{"formula": "GaWCo2", "sg": "P4/mmm", "xc": "DFT (r2SCAN)", "field gradient Vzz (Co) [×10²¹ V/m²]": 0.74, "field gradient's asymmetry (Co)": 0.00, "quadrupole coupling size (Co) [MHz]": 7.53, "highest NQR line (Co) [MHz]": 1.61, "field gradient Vzz (W) [×10²¹ V/m²]": 12.0, "field gradient's asymmetry (W)": 0.00}
{"formula": "Ta4SnB3", "sg": "P63/mmc", "xc": "DFT (r2SCAN)", "field gradient Vzz (Sn) [×10²¹ V/m²]": -23.6, "field gradient's asymmetry (Sn)": 0.00}
{"formula": "CdHg2Te2Se", "sg": "Cmc21", "xc": "r2SCAN+rVV10", "field gradient Vzz (Cd) [×10²¹ V/m²]": -2.61, "field gradient's asymmetry (Cd)": 0.86, "field gradient Vzz (Te) [×10²¹ V/m²]": -8.31, "field gradient's asymmetry (Te)": 0.16, "field gradient Vzz (Se) [×10²¹ V/m²]": 4.10, "field gradient's asymmetry (Se)": 0.92}
{"formula": "ScRhZn2", "sg": "I4/mmm", "xc": "DFT (r2SCAN)", "field gradient Vzz (Sc) [×10²¹ V/m²]": 4.87, "field gradient's asymmetry (Sc)": 0.00, "quadrupole coupling size (Sc) [MHz]": 25.9, "highest NQR line (Sc) [MHz]": 5.55, "field gradient Vzz (Rh) [×10²¹ V/m²]": -1.10, "field gradient's asymmetry (Rh)": 0.00}
{"formula": "Ru3Ti2Ge", "sg": "Cmmm", "xc": "DFT (r2SCAN)", "field gradient Vzz (Ti) [×10²¹ V/m²]": -1.70, "field gradient's asymmetry (Ti)": 0.14, "quadrupole coupling size (Ti) [MHz]": 10.2, "highest NQR line (Ti) [MHz]": 2.17, "field gradient Vzz (Ge) [×10²¹ V/m²]": 5.69, "field gradient's asymmetry (Ge)": 0.12}
{"formula": "Ba4ZnGa3", "sg": "Pmm2", "xc": "DFT (r2SCAN)", "field gradient Vzz (Zn) [×10²¹ V/m²]": -8.11, "field gradient's asymmetry (Zn)": 0.19, "quadrupole coupling size (Zn) [MHz]": 23.9, "highest NQR line (Zn) [MHz]": 7.12}
{"formula": "CuCaP2O7", "sg": "P-1", "xc": "r2SCAN+U", "field gradient Vzz (Ca) [×10²¹ V/m²]": 2.87, "field gradient's asymmetry (Ca)": 0.44, "quadrupole coupling size (Ca) [MHz]": 2.83, "highest NQR line (Ca) [MHz]": 0.594, "field gradient Vzz (Cu) [×10²¹ V/m²]": -21.3, "field gradient's asymmetry (Cu)": 0.23}
{"formula": "Hf2AsTe2", "sg": "R-3m", "xc": "r2SCAN+rVV10", "field gradient Vzz (Hf) [×10²¹ V/m²]": -6.19, "field gradient's asymmetry (Hf)": 0.00, "quadrupole coupling size (Hf) [MHz]": 504, "highest NQR line (Hf) [MHz]": 108, "field gradient Vzz (As) [×10²¹ V/m²]": -2.02, "field gradient's asymmetry (As)": 0.00}
{"formula": "AgCsPSe3", "sg": "P21/c", "xc": "r2SCAN+rVV10", "field gradient Vzz (P) [×10²¹ V/m²]": -0.24, "field gradient's asymmetry (P)": 0.60}
{"formula": "RbInGa2Cl8", "sg": "P-3", "xc": "r2SCAN+rVV10", "field gradient Vzz (Rb) [×10²¹ V/m²]": 0.043, "field gradient's asymmetry (Rb)": 0.00, "quadrupole coupling size (Rb) [MHz]": 0.140, "highest NQR line (Rb) [MHz]": 0.070, "field gradient Vzz (In) [×10²¹ V/m²]": -3.42, "field gradient's asymmetry (In)": 0.00}
{"formula": "SnAlAg6", "sg": "P4/mmm", "xc": "DFT (r2SCAN)", "field gradient Vzz (Al) [×10²¹ V/m²]": -0.13, "field gradient's asymmetry (Al)": 0.00, "quadrupole coupling size (Al) [MHz]": 0.471, "highest NQR line (Al) [MHz]": 0.141, "field gradient Vzz (Sn) [×10²¹ V/m²]": 1.90, "field gradient's asymmetry (Sn)": 0.00}
{"formula": "AlPdCe", "sg": "P-62m", "xc": "DFT (r2SCAN)", "field gradient Vzz (Al) [×10²¹ V/m²]": -1.00, "field gradient's asymmetry (Al)": 0.26, "quadrupole coupling size (Al) [MHz]": 3.55, "highest NQR line (Al) [MHz]": 1.05}
{"formula": "Ag3Cu2Pd3", "sg": "Immm", "xc": "DFT (r2SCAN)", "field gradient Vzz (Cu) [×10²¹ V/m²]": -0.74, "field gradient's asymmetry (Cu)": 0.05, "quadrupole coupling size (Cu) [MHz]": 3.93, "highest NQR line (Cu) [MHz]": 1.97}
{"formula": "V3Zr2Ge4", "sg": "Pnma", "xc": "DFT (r2SCAN)", "field gradient Vzz (Zr) [×10²¹ V/m²]": -1.38, "field gradient's asymmetry (Zr)": 0.81, "quadrupole coupling size (Zr) [MHz]": 5.87, "highest NQR line (Zr) [MHz]": 1.60}
{"formula": "FeHfGe", "sg": "P-62m", "xc": "DFT (r2SCAN)", "field gradient Vzz (Hf) [×10²¹ V/m²]": -3.81, "field gradient's asymmetry (Hf)": 0.39, "quadrupole coupling size (Hf) [MHz]": 311, "highest NQR line (Hf) [MHz]": 65.5, "field gradient Vzz (Fe) [×10²¹ V/m²]": -2.47, "field gradient's asymmetry (Fe)": 0.10}
{"formula": "Sn2NpTlCl8", "sg": "P-1", "xc": "r2SCAN+U", "field gradient Vzz (Tl) [×10²¹ V/m²]": -7.78, "field gradient's asymmetry (Tl)": 0.35, "field gradient Vzz (Sn) [×10²¹ V/m²]": -14.8, "field gradient's asymmetry (Sn)": 0.19}
{"formula": "BaSr2Pd2", "sg": "Cmc21", "xc": "r2SCAN+rVV10", "field gradient Vzz (Ba) [×10²¹ V/m²]": -4.68, "field gradient's asymmetry (Ba)": 0.85, "quadrupole coupling size (Ba) [MHz]": 26.7, "highest NQR line (Ba) [MHz]": 14.9}
{"formula": "Zn2Pt4Pd", "sg": "R-3m", "xc": "DFT (r2SCAN)", "field gradient Vzz (Pd) [×10²¹ V/m²]": -2.61, "field gradient's asymmetry (Pd)": 0.00, "quadrupole coupling size (Pd) [MHz]": 41.7, "highest NQR line (Pd) [MHz]": 12.5, "field gradient Vzz (Zn) [×10²¹ V/m²]": -7.33, "field gradient's asymmetry (Zn)": 0.00}
{"formula": "CuLaCs2Cl6", "sg": "Fm-3m", "xc": "r2SCAN+rVV10", "field gradient Vzz (Cs) [×10²¹ V/m²]": 0.00, "field gradient Vzz (La) [×10²¹ V/m²]": 0.00, "field gradient Vzz (Cu) [×10²¹ V/m²]": 0.00, "field gradient Vzz (Cl) [×10²¹ V/m²]": 4.58, "field gradient's asymmetry (Cl)": 0.00, "quadrupole coupling size (Cl) [MHz]": 9.06}
{"formula": "Ru2Y3Ca", "sg": "P4/mmm", "xc": "DFT (r2SCAN)", "field gradient Vzz (Ca) [×10²¹ V/m²]": -1.30, "field gradient's asymmetry (Ca)": 0.00, "quadrupole coupling size (Ca) [MHz]": 1.28, "highest NQR line (Ca) [MHz]": 0.274, "field gradient Vzz (Ru) [×10²¹ V/m²]": 2.66, "field gradient's asymmetry (Ru)": 0.00}
{"formula": "Ba6Sb2I3Br", "sg": "C2/m", "xc": "r2SCAN+rVV10", "field gradient Vzz (Sb) [×10²¹ V/m²]": -3.25, "field gradient's asymmetry (Sb)": 0.72, "quadrupole coupling size (Sb) [MHz]": 42.7, "highest NQR line (Sb) [MHz]": 11.8, "field gradient Vzz (Br) [×10²¹ V/m²]": -3.43, "field gradient's asymmetry (Br)": 0.08}
{"formula": "L12 PtFe3", "xc": "DFT (r2SCAN)", "field gradient Vzz (Fe) [×10²¹ V/m²]": -0.89, "field gradient's asymmetry (Fe)": 0.00, "field gradient Vzz (Pt) [×10²¹ V/m²]": 0.00}
{"formula": "TlCoVCl6", "sg": "C2", "xc": "r2SCAN+U+rVV10", "field gradient Vzz (Tl) [×10²¹ V/m²]": -6.31, "field gradient's asymmetry (Tl)": 0.16, "field gradient Vzz (Co) [×10²¹ V/m²]": 8.00, "field gradient's asymmetry (Co)": 0.37, "quadrupole coupling size (Co) [MHz]": 81.3, "highest NQR line (Co) [MHz]": 17.2}
{"formula": "MoCaSrBaO6", "sg": "F-43m", "xc": "DFT (r2SCAN)", "field gradient Vzz (Ba) [×10²¹ V/m²]": 0.00, "field gradient Vzz (Sr) [×10²¹ V/m²]": 0.00, "field gradient Vzz (Ca) [×10²¹ V/m²]": 0.00, "field gradient Vzz (Mo) [×10²¹ V/m²]": 0.00, "field gradient Vzz (O) [×10²¹ V/m²]": -0.98, "field gradient's asymmetry (O)": 0.63}